Simulation summary

r2SCAN+D3(BJ) predicts that the InGa2BAs4(11-20) surface (R3m) (7.8 Å thick film) (remark: doubtful: it includes the strain energy of another functional's geometry) has a surface energy of 0.57 J/m².
PBEsol gives a neutral zirconium vacancy (site 3 of 3) in Zr5Cu3 (P4/mmm) (Cu-rich case, periodic cell with 32 atoms) a formation energy of 2.68 eV.
LDA predicts that Ta2Ti2Cu3 (P3m1) has a calculated band gap of 0.00 eV.
PBEsol gives CaMg2Pt (Pnma) a density of states within about 0.4 eV of the Fermi level of 0.476 states/eV per atom.
r2SCAN gives a neutral Ga-on-Ge antisite in La3Ga3Ge (Imm2) (35-atom cell) a density of states within about 0.4 eV of the Fermi level of 0.672 states/eV per atom.
HISS gives the Pb4CdTe5(1 0 0) surface (C2/m) (11.6 Å thick film) an electron affinity of 4.00 eV.
LDA predicts that SnGeBi4Se8 (Cm) (remark: doubtful: the gap is so narrow that the bands may be inverted) has a hole mass (harmonic mean over directions) of 0.112 m_e.
r2SCAN predicts that A15 W3Si (Pm-3n) has a density of states within about 0.4 eV of the Fermi level of 0.412 states/eV per atom.
vdW-DF-cx predicts that La14InAl (P4/mmm) has a density of states within about 0.4 eV of the Fermi level of 1.397 states/eV per atom.
HSE06 gives SrLa3Ti4O12 (Pmm2) a density of states within about 0.4 eV of the Fermi level of 0.295 states/eV per atom.
r2SCAN+SOC gives the Mg6RhAg(1 0 0) surface (I4/mmm) (6.8 Å thick film) a work function of 3.87 eV.
HSE06 gives BaY2Ag3 (P4/mmm) (remark: doubtful: it includes the strain energy of another functional's geometry) a formation energy of -0.27 eV per atom.
r2SCAN+rVV10 gives the Pd3Te2(0001) surface (R32) (5.3 Å thick film) a surface energy of 1.18 J/m².
LDA predicts that Hf3Ta3Zr2V (R3) has a reflectance at 589 nm of 58.52 %, a refractive index at 589 nm of 2.509, an extinction coefficient at 589 nm of 3.447, a refractive index at 193 nm of 1.113 and an extinction coefficient at 193 nm of 2.574.
mBEEF predicts that the La2AgCu(1 1 0) surface (P4/mmm) (13.1 Å thick film) (remark: doubtful: it includes the strain energy of another functional's geometry) has a surface energy of 0.75 J/m².
PBEsol predicts that a (100) film of ScMnSi (about 8 Å thick (on the ordered crystal's own axes), with Fe for the outermost Mn) has a calculated band gap of 0.00 eV.
rMS-RPBEl predicts that a neutral aluminum self-interstitial in In5AlAs6 (P-1) (36-atom simulation cell, with respect to the elemental phases) (remark: doubtful: it includes the strain energy of another functional's geometry) has a formation energy of -0.27 eV.
PBEsol+DMFT gives an arsenic-for-iron substitution in FeB (Cmcm) (1 out of 12) a largest lasting moment of a d shell in the paramagnet of 1.019 μB and a largest instantaneous moment of a d shell of 1.951 μB.
LDA predicts that a neutral Hf vacancy in Hf2RuGe2 (P4/mbm) (30-atom cell) has a density of states within about 0.4 eV of the Fermi level of 0.493 states/eV per atom.
PET-MAD-S 1.6+D3(BJ) (machine-learned potential) predicts that InGaSe2 (Pmma) has a shear modulus (Hill average) of 15.38 GPa, a Young's modulus (Hill average) of 39.49 GPa and a Poisson's ratio (Hill average) of 0.284.
PBEsol predicts that the Zr5FePt2(0 1 0) surface (Pbam) (10.3 Å thick film) has a density of states within about 0.2 eV of the Fermi level of 1.017 states/eV per atom.
HSE12s predicts that LaPdCuGa (R3m) has a calculated band gap of 0.00 eV.
r2SCAN predicts that the MgCoAs(1 1 0) surface (Pnma) (5.0 Å thick film) has a density of states within about 0.2 eV of the Fermi level of 0.244 states/eV per atom, a spin polarisation near the Fermi level of -53.00 % and a largest spin moment on one atom of 1.623 μB.
MEAM (force field) gives the Co2Cu5(11-20) surface (R-3m) (6.2 Å thick film) a surface energy of 1.60 J/m².
r2SCAN predicts that a neutral nickel antisite on the platinum site in MgPt2Ni (P4/mmm) (32-atom supercell) has a density of states within about 0.4 eV of the Fermi level of 0.640 states/eV per atom, a spin polarisation near the Fermi level of -44.88 %, a net spin moment of the cell of 10.11 μB and a largest spin moment on one atom of 0.881 μB.
SevenNet-l3i5 (machine-learned potential) predicts that Pb2SnSTe2 (P-3m1) has a volume of 31.7 Å³ per atom.
MS1 gives the (100) surface of BaMnP (P4/nmm) (9.4 Å film) a magnetic moment of 0.65 μB per atom.
B3LYP predicts that KCrTe2 (R-3m) has a magnetic moment of 0.75 μB per atom.
HISS predicts that La2PdAgGe2 (P-6m2) has a calculated band gap of 0.00 eV.
HSE06 predicts that Sc3Rh2Ag (P4/mmm) has a calculated band gap of 0.00 eV.
AM05 gives Hf2Ta2CN3 (P-3m1) (remark: doubtful: it includes the strain energy of another functional's geometry) a formation energy of -1.51 eV per atom.
r2SCAN predicts that an iron-for-molybdenum substitution in Mo2Ga2C (P6_3/mmc) (1 out of 16) has a lattice constant a of 3.036 Å, a lattice constant c of 17.96 Å, a mean distance from the doped site to its 3 nearest neighbours of 2.047 Å and a change in volume per atom of -0.551 %.